Simulation summary

polar o-phase (Pca21) HfO$_{2}$ (001) film with 6 layers of metal ions and vacuum on both sides, polar axis along c, under -1.5% biaxial strain, 1 OH⁻ adsorbed on the positive surface and 1 H⁺ on the negative surface per 25 Å² cell | HSE06 on r2SCAN+rVV10 geometries (remark: this method missed its lab check; sensitive to the arrangement of H; the k-mesh can miss a band edge) | bulk-referenced ionization potential of the positively polarized surface: 7.64 eV | ionization energy from the bulk VBM at the negative polar surface: 7.92 eV
substrate-free ZrO$_{2}$ film 8 cation layers thick, cut parallel to the (011) plane of the monoclinic P21/c crystal, 1 O adsorbed as peroxide per 38 Å² cell on each surface | HSE06 on r2SCAN+rVV10 geometries (remark: not checked against measurements; the k-mesh can miss a band edge) | two-surface average ionization energy (IE): 7.71 eV | mean electron affinity of the two faces: 2.65 eV | calculated bandgap (counting any surface states): 5.07 eV
substrate-free Hf$_{0.5}$Zr$_{0.5}$O$_{2}$ film 2 cation layers thick, cut parallel to the ($\bar{1}$11) plane of the monoclinic P21/c crystal, 4 H$_{2}$O adsorbed on each side of the slab per 44 Å² cell, alternating Hf and Zr cation planes | r2SCAN+rVV10 (remark: not checked against measurements; some molecules are loosely bound and turn easily; sensitive to the arrangement of H; the k-mesh can miss a band edge) | two-surface average ionization energy (IE): 5.54 eV | mean electron affinity of the two faces: 0.93 eV | calculated bandgap (counting any surface states): 4.62 eV